formula, space group, system, method, elastic modulus under equal triaxial loading (3B = 3 × bulk modulus) [GPa]
Al3Sc, Pm-3m, "L12 structure, in hydrostatic tension", r²SCAN, 284